GAM gives an Ag5Au(10-10) slab in P-62m (8.6 Å film) a N(E) within ~0.2 eV of E_F of 0.358 states/eV per atom.